rutile SnO2, Hg_Sn, charge -1, spin 1/2, about C2h symmetry, nucleus: Sn with 6 O at 1.97 to 2.08 Å, 3.22 Å from the atom with the most spin, mean of 2 alike | PBEsol on HSE06 geometries (remark: the isotropic part lacks core polarization) | isotropic ¹¹⁹Sn hyperfine coupling a 45.7 MHz | axial ¹¹⁹Sn hyperfine coupling b (A∥ = a + 2b) -1.10 MHz
β-Si3N4(0001) with NH2 and NH coverages of 6.0 and 6.0 nm⁻², band of the N-H stretch of hydrogen-bonded NH2 bonded to Hf and Si (one mode per cell) at the reacting site before the step N-HfCl(NH2)2* + NH3 → N-Hf(NH2)3* + HCl (earlier: HfCl4 binds at N-H and loses Cl as HCl, then NH3 replaces the grafted group's Cl with NH2, releasing HCl (twice)), lateral cell size 1.5 nm² | PBEsol (remark: not checked against measurements) | infrared intensity (per cell, field normal to the surface) 17 km/mol
SiI3CH3* decomposition to CH3* and SiI3* over the Si-terminated (210) facet of HfSi (lattice parameters ordered b < c < a) | harmonic transition-state theory on rev-vdW-DF2 (remark: this method missed its lab check on barriers; an adsorbate has partly split; it probably has a faster way to split; only an estimate, as no saddle converged) | log10 of the forward rate constant in s⁻¹ (200 °C) 6.1 | log10 of the forward rate constant in s⁻¹ (300 °C) 7.4 | log10 of the forward rate constant in s⁻¹ (400 °C) 8.3 | log10 of the backward rate constant in s⁻¹ (300 °C, per site at unit coverages) 8.4
the reaction MoH(Cp)* → Mo(Cp)* + H* on Mo/Si-terminated tetragonal MoSi2(110) | rev-vdW-DF2 (remark: this method missed its lab check; the top lies below the separated reactants or products) | activation barrier from the adsorbed reactant 0.76 eV
reaction [CH3][N]1[SiH]2[N]([CH3])[C]12[CH3]* → [CH3][N]1[Si]2[N]([CH3])[C]12[CH3]* + H* on Ni(111) | RPBE//rev-vdW-DF2 (remark: it probably has a faster way to split) | activation barrier from the adsorbed reactant 0.02 eV | energy of the transition state relative to the gas-phase reactant -2.42 eV
ZrB2 (zirconium boride) (space group P6/mmm), Ag_Zr, Δμi ≤ 0 and vacancy E_f ≥ 0 as the only bounds on the rich limits, no limits from other compounds | PBEsol on r2SCAN geometries (remark: not checked against measurements; may not be converged with the cell's size) | solution energy (Zr-rich, Ag from bulk Ag) 5.94 eV | solution energy (B-rich, Ag from bulk Ag) 2.70 eV
short-circuited Ru(0001)/Pca2_1-Hf0.5Zr0.5O2(111)/Ru(0001) heterostructure, 6 cation planes thick, ordered alloy, hcp Ru strained to fit the film, abrupt single-domain model, polarization counted from cubic fluorite, with Mg in place of all the outermost cations and 1 O removed for each outermost cation at its top interface, polarized away from the top interface | LDA on r2SCAN+rVV10 geometries (remark: not checked against measurements) | out-of-plane electric field in the film (negative if it opposes the polarization) -5.9 MV/cm
otherwise clean GaAs(110) surface, reaction C(CH3)3* → H* + CH2C(CH3)2(g) (β-hydride elimination; the group's β H atom goes to the Ga atom that bore the alkyl) at two bonded surface atoms (Ga-C(CH3)3 and bare As), 1.35 nm² slab cell | r2SCAN+rVV10 (remark: the surface rearranged as it relaxed) | length of the new H-Ga bond in the product 1.55 Å
bare β-Ga2O3(010), ordered monolayer of the phosphonic acid C18H39O3P (R-PO(OH)2 → RPO3H* + H*, R = octadecyl, H* on a surface anion), 1.46 molecules per nm², 1 per cell | BEEF-vdW on rev-vdW-DF2 geometries (remark: this kind of calculation missed its lab check; such changes were mostly too negative; protons moved, so the layer isn't quite the equation's product) | change in work function on coating (the step in the vacuum level, with no band bending) -0.31 eV
InP (F-43m) with B on 1.56% of the In sites (3.1×10²⁰ cm⁻³), periodic array of neutral dopants, at the undoped r2SCAN+rVV10 lattice, no spin-orbit coupling | LAK on r2SCAN geometries (remark: not checked against measurements) | number of free carriers per dopant in the host's bands 0.00
hydroxylated (-111) surface of monoclinic HfO2 with 2.3 terminal and 2.3 bridging OH groups per nm², O atom (in COS; bonded to C, and to Hf of the surface; accepting an H bond from O) of reacted COS (turned into CHO2S (with OH from the slab, on Hf)), surface coverage 0.76 nm⁻² | HSE06 ΔSCF on r2SCAN+rVV10 geometries (remark: not checked against measurements; other products may be lower) | core-level O 1s binding-energy shift (relative to O bonded to C in gaseous COS) -2.88 eV
clean c-TaN(100) with a distorted structure, surface Ta atom (bonded to 5 N, and to Ga of the adsorbate; 0.7 Å below the adsorbate-free surface's top heavy atom) beside reacted GaCl3 (split into Cl2Ga (on Ta) and Cl (on Ta)), surface coverage 0.65 nm⁻² | r2SCAN+rVV10 (remark: the thin slab distorts; the surface is metastable, as it has a lower form; other products may be lower) | shortest bond length Ta-N 2.16 Å | longest bond length Ta-N 2.33 Å | bond length Ta-Ga (to the adsorbate) 2.78 Å